Calculated properties

Sn adatom on free-standing 1H-MoS2 monolayer with a θ = 21.8° 5-7 tilt GB featuring Mo-Mo bonds, where it lands, in a periodic sheet of 120 atoms | r²SCAN+rVV10 (remark: the cell has a second, opposite boundary) | HOMO level, with the atom-side vacuum level as zero: -5.31 eV | LUMO level, with the atom-side vacuum level as zero: -5.09 eV
single Rh atom on Se-deficient freestanding monolayer 1T-PtSe2, with a closest pair of Se atoms removed from the top and bottom surfaces, where it lands, in a periodic sheet of 46 atoms | r²SCAN+rVV10 | HOMO level, with the atom-side vacuum level as zero: -5.55 eV | LUMO level, with the atom-side vacuum level as zero: -4.81 eV
one Ru atom on free-standing monolayer h-BN with a six-atom hole (one ring) whose 6 rim atoms each carry one H, where it lands, in a periodic sheet of 72 atoms | HSE06+rVV10 on r²SCAN+rVV10 geometries | HOMO level, with the atom-side vacuum level as zero: -5.22 eV | LUMO level, with the atom-side vacuum level as zero: -1.93 eV
one In atom on free-standing pristine monolayer 1H-WSe2, where it lands, in a periodic sheet of 81 atoms | r²SCAN+rVV10 (remark: the spin state depends on the k-mesh) | HOMO level, with the atom-side vacuum level as zero: -3.38 eV | LUMO level, with the atom-side vacuum level as zero: -3.29 eV
one Y atom on free-standing monolayer 1H-WS2 with two S vacancies, one in each face and as close as they can be, where it lands, in a periodic sheet of 79 atoms | r²SCAN+rVV10 | HOMO level, with the atom-side vacuum level as zero: -4.66 eV | LUMO level, with the atom-side vacuum level as zero: -4.00 eV
V/1H-MoSe2 monolayer with one upper-face Se monovacancy (one V atom, no substrate), where it lands from above, in a periodic sheet of 80 atoms | r²SCAN+rVV10 | HOMO level, with the atom-side vacuum level as zero: -5.11 eV | LUMO level, with the atom-side vacuum level as zero: -4.09 eV
Ru adatom on suspended single-layer 1H-MoS2 with a single Re_Mo substitution, where it lands, in a periodic sheet of 81 atoms | HSE06+rVV10 on r²SCAN+rVV10 geometries | HOMO level, with the atom-side vacuum level as zero: -5.26 eV | LUMO level, with the atom-side vacuum level as zero: -4.24 eV
single bismuth adatom on an unsupported perfect monolayer of h-BN, where it lands, in a periodic sheet of 72 atoms | HSE06+rVV10 on r²SCAN+rVV10 geometries | HOMO level, with the atom-side vacuum level as zero: -5.59 eV | LUMO level, with the atom-side vacuum level as zero: -2.87 eV
one Cu atom on free-standing monolayer 1H-MoTe2 with one Mo vacancy, where it lands, in a periodic sheet of 62 atoms | r²SCAN+rVV10 | HOMO level, with the atom-side vacuum level as zero: -4.78 eV | LUMO level, with the atom-side vacuum level as zero: -4.37 eV
one In atom on free-standing monolayer 1H-MoS2 with two S vacancies, one in each face and as close as they can be, where it lands, in a periodic sheet of 79 atoms | HSE06+rVV10 on r²SCAN+rVV10 geometries | HOMO level, with the atom-side vacuum level as zero: -5.57 eV | LUMO level, with the atom-side vacuum level as zero: -4.41 eV
single In atom on freestanding 1T-HfS2 monolayer with one S vacancy in the top S layer, where it lands from above, in a periodic sheet of 47 atoms | HSE06+rVV10 on r²SCAN+rVV10 geometries (remark: the spin state depends on the k-mesh) | HOMO level, with the atom-side vacuum level as zero: -5.03 eV | LUMO level, with the atom-side vacuum level as zero: -4.76 eV
W/1H-MoS2 monolayer with one upper-face S monovacancy (one W atom, no substrate), where it lands from above, in a periodic sheet of 80 atoms | HSE06+rVV10 on r²SCAN+rVV10 geometries | HOMO level, with the atom-side vacuum level as zero: -5.52 eV | LUMO level, with the atom-side vacuum level as zero: -4.19 eV
one Na atom on free-standing monolayer 1H-MoTe2 with one Te vacancy in the upper face, where it lands from above, in a periodic sheet of 62 atoms | r²SCAN+rVV10 | HOMO level, with the atom-side vacuum level as zero: -4.49 eV | LUMO level, with the atom-side vacuum level as zero: -3.84 eV
free-standing monolayer 1T-ZrS2 with two S vacancies, one in each face and as close as they can be, in a periodic sheet of 46 atoms | HSE06+rVV10 on r²SCAN+rVV10 geometries (remark: the spin state depends on the k-mesh) | highest occupied molecular orbital (HOMO) energy with respect to vacuum: -5.25 eV | lowest unoccupied molecular orbital (LUMO) energy with respect to vacuum: -4.98 eV
single Sc atom on freestanding monolayer h-BN with a tetravacancy (one B and its three nearest neighbours missing), where it lands, in a periodic sheet of 68 atoms | r²SCAN+rVV10 | HOMO level, with the atom-side vacuum level as zero: -3.45 eV | LUMO level, with the atom-side vacuum level as zero: -2.76 eV
one Cr atom on free-standing monolayer 1T-PtSe2 with one Se vacancy in the upper face, where it lands from above, in a periodic sheet of 47 atoms | HSE06+rVV10 on r²SCAN+rVV10 geometries | HOMO level, with the atom-side vacuum level as zero: -5.52 eV | LUMO level, with the atom-side vacuum level as zero: -5.07 eV